First-principles data

gaseous Si(CH3)3(OH) by ωB97X-D3(BJ) => molecular dipole moment 1.38 D